[DFT (r2SCAN)] LaPt2Sn (space group P63/mmc): density of states at the Fermi energy = 0.50 per eV per atom